formula; space group; case; functional; result
tetragonal Ti₃Ir₄In; P4/mmm; neutral missing indium atom (v_In), 32-atom simulation cell; MS-PBEl; density of electronic states g(E) within roughly 0.4 eV on either side of the Fermi level 0.520 states/eV per atom
trigonal MnHfAs₂; P3̄m1; neutral carbon in an interstitial position (Cᵢ), relative to the pure elements, supercell of 32 atoms; GGA-PBEsol; E_form 2.34 eV